Simulation summary

clean (0001) facet of Ru, (cyclopentadienyl)tris(dimethylamido)hafnium adsorbed on a full inhibitor layer of CF3COOH (bound by CF3COOH → C2O2F3* + ½ H2; 6.3 per nm²), 1.57 nm² cell, gas at 10 Pa by transition-state theory on r²SCAN+rVV10 (remark: not checked against measurements; the adsorbed precursor is ionized, so this holds only at about one per cell; with estimated vibrations) -> base-10 logarithm of the equilibrium fractional coverage of the intact adsorbate at 250 °C, without reactions -7.4
amorphous Al2O3 surface with an OH density of 7.2 nm⁻², MoO2Cl2 adsorbed on a full inhibitor layer of hexafluoroacetylacetone (enol) (bound by Hhfac + OH* → C5HO2F6* + H2O; 2.7 per nm²), less one molecule per cell,, 1.11 nm² cell, gas at 10 Pa by transition-state theory on ωB97M-V//r²SCAN+rVV10 (remark: not checked against measurements; one patch of a glass that a learned potential made; the slab has a lower form; with estimated vibrations) -> base-10 logarithm of the equilibrium fractional coverage of the intact adsorbate at 400 °C, without reactions -10.1